| Crystal | System | Theory | Remark | Result |
|---|---|---|---|---|
| wurtzite beryllium oxide | vacant beryllium site next to a hydrogen interstitial defect (Va_Be–H_i), in its lowest form at each charge | HSE06 hybrid DFT | not checked against measurements | change in formation energy at a hydrostatic volume change of -1.5% (charge -1, Fermi level at the valence band top) 60 meV; change in formation energy at a hydrostatic volume change of +1.5% (charge -1, Fermi level at the valence band top) -66 meV; change in formation energy at -2% biaxial strain in the (001) plane (charge -1, Fermi level at the valence band top) 69 meV; change in formation energy at +2% biaxial strain in the (001) plane (charge -1, Fermi level at the valence band top) -245 meV; change in formation energy at -1% strain under uniaxial stress along [100] in the most favourable orientation (charge -1, Fermi level at the valence band top) 14 meV; change in formation energy at +1% strain under uniaxial stress along [100] in the most favourable orientation (charge -1, Fermi level at the valence band top) -60 meV |
| SiH4/NiSi(111) with mixed Ni/Si termination | - | r2SCAN+rVV10//rev-vdW-DF2 | the same calculation in rev-vdW-DF2 missed its lab check | adsorption energy (negative if bound) -0.28 eV |
| clean Mo(110) surface | tricarbonyl(trimethylenemethane)ruthenium adsorbed on a full inhibitor layer of trimethoxy(propyl)silane (bound by Si(nPr)(OMe)3 → SiC5H13O2* + CH2O* + ½ H2; 2.0 per nm²), less one molecule per cell,, 1.54 nm² cell | transition-state theory on rev-vdW-DF2//r2SCAN+rVV10 | not checked against measurements; the adsorbed molecule has taken so much charge that it has all but reacted; with estimated vibrations | Arrhenius activation energy of molecular desorption (250 °C) 5.05 eV; log10 of the rate constant of molecular desorption in s⁻¹ (150 °C) -40.3; log10 of the rate constant of molecular desorption in s⁻¹ (250 °C) -28.8; log10 of the rate constant of molecular desorption in s⁻¹ (350 °C) -21.0 |
| methylated amorphous SiO2 (a model of SiOCH), with 2.8 Si-CH3 and 1.4 OH per nm² | isopropanol adsorbed, 1.45 nm² cell, gas at 10 Pa | transition-state theory on optB88-vdW//r2SCAN+rVV10 | not checked against measurements; one patch of a glass that a learned potential made; the slab may have a lower form | log10 of the equilibrium fractional coverage by the intact molecule, ignoring reactions (250 °C) -4.4 |